r2SCAN meta-GGA gives Mg2ZnO3 in P3m1 a theoretical smallest direct gap of 2.541 eV.